DFT results

SevenNet-0 (machine-learned potential) predicts that Hf2TiSi2 [P4/mbm] has a shear modulus (Hill average) of 57.21 GPa, a Young's modulus (Hill average) of 151.7 GPa, an elastic constant C11 of 215.8 GPa, an elastic constant C12 of 103.3 GPa, an elastic constant C13 of 118.4 GPa and an elastic constant C33 of 195.4 GPa.
PBEsol predicts that neutral V_O (5-fold site) in Ca₂IrO₄ [Cmmm] (relative to the pure elements, supercell of 28 atoms) has a formation energy of 4.53 eV.